Calculated properties

formula; system; functional; remark; ΔE for host + H2S(g) → host with S replacing one Ti + H2(g) + Ti(s) [eV]; E_segr from a like site at 4.6 Å depth to this site (negative if exothermic) [eV]
Si/Ti-terminated C54-TiSi2(131) surface with one top-plane Ti atom replaced by S; S relaxes to an off-site position, axes chosen so that a < b < c; r2SCAN+rVV10 on rescaled rev-vdW-DF2 geometries; "the same calculation in rev-vdW-DF2 missed its lab check on pure metals; metastable, as the impurity lies lower away from the site"; 0.64; -3.17